DFT results

Crystal	Space group	Case	Method	Remark	Result
LaBi	P4/mmm	at 1.5 GPa	PBEsol	-	density of states within about 0.2 eV of the Fermi level 0.481 states/eV per atom
GaBPAs	R3m	-	LDA	-	hole mass (harmonic mean over directions) 0.220 m_e
Zn2InBi2	#139	in the Zn2InSb2 lattice	HSEsol+SOC	-	calculated band gap 0.0 eV
C3H6CrN2O6	#11	-	HSE06	doubtful: it includes the strain energy of another functional's geometry	energy of formation -0.4 eV/atom
CsBe4As3	P4/mmm	+3% uniaxial strain along [001]	PBEsol	-	hole mass (harmonic mean over directions) 0.248 m_e; energy relative to the unstrained cell 3.376 meV/atom; uniaxial stress, positive in tension 1.978 GPa
BaAgAuSiTe3Se	#1	-	PET-OMat-S (machine-learned potential)	-	energy of formation -0.6 eV/atom
MnIr4Ge6	#121	-	HSE06	not the ground state	net moment 0.4 μB/atom
Zr2HfWN4	#12	-	PBEsol	-	volume 11 Å³/atom
NpNi2	R-3m	+1.5% uniaxial strain along [0001], other dimensions held	PET-OMat-S (machine-learned potential)	-	energy relative to the unstrained cell 5.688 meV/atom; uniaxial stress, positive in tension 2.418 GPa
Ag3HfF7	#8	-2.4% [100] uniaxial strain	HSE06	-	calculated smallest direct gap 3.423 eV
ordered LaAs0.5Sb0.375P0.125	#139	+4.5% [001] uniaxial strain	r2SCAN	-	mean transverse strain -0.555 %
CS2	P42/mnm	-	SCAN+rVV10	-	energy of formation 0.2 eV/atom